[r2SCAN+D3(BJ)+SOC] La3Ga6Si5Ge (space group R3): electronic density of states near the Fermi level (within about 0.4 eV) = 0.330 states/eV per atom
[r2SCAN meta-GGA] Y6In2NO (space group Fm-3m), S substituting for N, 14.3% S: electronic density of states near the Fermi level (within about 0.4 eV) = 0.483 states/eV per atom
[HSE06 hybrid DFT] RuNiSi (space group P3m1), substitutional zinc impurity at the nickel site (Zn_Ni) (next to 3 Ni, 6 Ru and 5 Si), 1 out of 12: electronic density of states near the Fermi level (within about 0.4 eV) = 0.382 states/eV per atom
[HSE06 hybrid DFT] V7Co (space group Im-3m), Ti substituting for V (next to 8 V), 1 in 28: electronic density of states near the Fermi level (within about 0.4 eV) = 0.916 states/eV per atom
[r2SCAN meta-GGA] LaSc2Rh9 (space group C2/m), substitutional cobalt impurity at the rhodium site (Co_Rh) (12-fold site), 1 out of 27: electronic density of states near the Fermi level (within about 0.4 eV) = 0.894 states/eV per atom, spin polarisation of the electronic states near the Fermi level = -4.01 %, net spin magnetic moment per cell = 2.228 Bohr magnetons, largest on-site spin moment = 1.819 Bohr magnetons
[DFT (PBEsol)] ordered CoGa0.25Al0.75 (space group Pmmm): electronic density of states near the Fermi level (within about 0.4 eV) = 0.526 states/eV per atom
[r2SCAN meta-GGA] Ca8As5S (space group I-4), substitutional antimony impurity at the arsenic site (Sb_As) (site 2 of 2), 1 out of 10: electronic density of states near the Fermi level (within about 0.4 eV) = 0.441 states/eV per atom
[r2SCAN+rVV10] Ti2GeN (space group R-3m), neutral vacancy on the titanium sublattice (V_Ti), 28 atoms per supercell: electronic density of states near the Fermi level (within about 0.4 eV) = 0.552 states/eV per atom
[HSE06 hybrid DFT] Ti5MoCo4 (space group P4/mmm), Hf substituting for Ti (site 2 of 3), 1 in 20: electronic density of states near the Fermi level (within about 0.4 eV) = 0.669 states/eV per atom
[HSE12s] Sr4Pt2Cu6PbAs7 (space group Cm), middle pair: electronic density of states near the Fermi level (within about 0.4 eV) = 0.298 states/eV per atom
[HSEsol] Fe11Si5 (space group Pm-3m): electronic density of states near the Fermi level (within about 0.4 eV) = 0.441 states/eV per atom, spin polarisation of the electronic states near the Fermi level = -42.50 %, largest on-site spin moment = 2.947 Bohr magnetons
[r2SCAN+rVV10] antiperovskite MgCo3C, substitutional indium impurity at the magnesium site (In_Mg), 25% In doping: electronic density of states near the Fermi level (within about 0.4 eV) = 0.766 states/eV per atom, spin polarisation of the electronic states near the Fermi level = -22.71 %, net spin magnetic moment per cell = 11.29 Bohr magnetons, largest on-site spin moment = 1.052 Bohr magnetons
[HSE06 hybrid DFT] YScPt (space group P31m), Ti substituting for Y, 1 in 9: electronic density of states near the Fermi level (within about 0.4 eV) = 0.690 states/eV per atom
[rVV10] PdNi4AlP (space group P4/mmm), substitutional gallium impurity at the aluminum site (Ga_Al), 1 out of 4: electronic density of states near the Fermi level (within about 0.4 eV) = 0.307 states/eV per atom
[DFT-LDA] Hf2TaS4Se2 (space group P-3m1), substitutional antimony impurity at the sulfur site (Sb_S) (site 2 of 2), 1 out of 16: electronic density of states near the Fermi level (within about 0.4 eV) = 0.304 states/eV per atom
[r2SCAN+rVV10] Co3PtCu4 (space group P2/m), neutral platinum on the cobalt site (Pt_Co) (next to 6 Co, 4 Cu and 2 Pt), 32 atoms per supercell: electronic density of states near the Fermi level (within about 0.4 eV) = 0.641 states/eV per atom, spin polarisation of the electronic states near the Fermi level = -55.29 %, net spin magnetic moment per cell = 22.14 Bohr magnetons, largest on-site spin moment = 2.030 Bohr magnetons
[r2SCAN+D4] trigonal BaSi2 (space group P-3m1): electronic density of states near the Fermi level (within about 0.4 eV) = 0.283 states/eV per atom
[HISS] cubic Laves phase TiCo2: electronic density of states near the Fermi level (within about 0.4 eV) = 0.831 states/eV per atom
[MS-B86bl] Ta2Si (space group I4/mcm), Ti substituting for Si, 1 in 8: electronic density of states near the Fermi level (within about 0.4 eV) = 0.718 states/eV per atom
[HSE06 hybrid DFT] Ca2CuO3 (space group Immm), substitutional hydrogen impurity at the oxygen site (H_O) (next to 1 Cu), 16.7% H doping (remark: doubtful: the average over energy may be far from the value at the Fermi level itself, and can even change the other way): electronic density of states near the Fermi level (within about 0.4 eV) = 0.218 states/eV per atom
[DFT (PBEsol)] Hf3Si (space group Pm-3n): electronic density of states near the Fermi level (within about 0.4 eV) = 1.071 states/eV per atom
[r2SCAN meta-GGA] Co8NiAg (space group P3m1), substitutional platinum impurity at the cobalt site (Pt_Co) (site 5 of 8), 4.17% Pt doping: electronic density of states near the Fermi level (within about 0.4 eV) = 0.699 states/eV per atom, spin polarisation of the electronic states near the Fermi level = -62.86 %, net spin magnetic moment per cell = 44.34 Bohr magnetons, largest on-site spin moment = 1.985 Bohr magnetons
[DFT-LDA] B2 CoFe (space group Pm-3m), V substituting for Co, 1 in 16 (remark: doubtful): electronic density of states near the Fermi level (within about 0.4 eV) = 1.123 states/eV per atom, spin polarisation of the electronic states near the Fermi level = -61.33 %, net spin magnetic moment per cell = 63.75 Bohr magnetons, largest on-site spin moment = 2.508 Bohr magnetons
[DFT (PBEsol)] In4Au3SnBi (space group P3m1), substitutional gallium impurity at the indium site (Ga_In) (site 4 of 4), 1 out of 16: electronic density of states near the Fermi level (within about 0.4 eV) = 0.362 states/eV per atom